Within r²SCAN, Ca on Ge(111) is found to have an interface energy of -2.27 J/m².